First-principles data

The (001) surface of Mg4YPt2 [P42/mnm] (11.1 Å film) was studied in GGA-PBEsol, where its surface energy equals 1.16 J/m^2.
Within r²SCAN, N substituting for O in AgSO4 [I-4] (1 in 16) is found to have a unit-cell parameter a of 5.653 Å, a lattice parameter c of 5.359 Å, a mean separation between the doped site and its nearest neighbour (NN) of 1.632 Å and a change in average atomic volume of 5.288 %.
Ni₂PtPdCs₄H₁₂ [C2/m] was studied in LDA, where its D(E) averaged from about 0.4 eV below to about 0.4 eV above E_F equals 0.148 states/eV per atom.
Within HSE06, Mn on the W site in WCaO₄ [C2/c] (1 out of 4) is found to have a calculated HOMO-LUMO gap of 2.198 eV, a total spin moment per cell of 1 μB and a largest atomic spin magnetic moment of 0.966 μB.
Within r²SCAN, Al₂Ga₂PSb₃ [Pmm2] is found to have a theoretical density of 4.573 g/cm³, an average distance from each atom to its closest neighbor of 2.519 Å, a unit-cell parameter a of 4.235 Å, a unit cell dimension b of 8.480 Å, a lattice parameter c of 5.961 Å and a mean interatomic distance between antimony and its 4 nearest neighbouring atoms of 2.648 Å.
Within r2SCAN+D4, a neutral Ag-on-Au antisite (site 1 of 4) in Au7Ag3 [P-1] (30-atom cell) is found to have a D(E) averaged from about 0.4 eV below to about 0.4 eV above E_F of 0.246 states/eV per atom.
Within GGA-PBEsol, the (110) Zn₂AuNi₃ surface [P4/mmm] (d_slab = 4.0 Å) is found to have a work function φ of 4.81 eV.
Within HSE06, Sb on the Te site (site 6 of 6) in Zn₂Cd₅STe₆ [P1] (1 out of 12) is found to have a calculated largest energy gap near the Fermi level of 1.347 eV and a calculated HOMO-LUMO gap of 0.000 eV.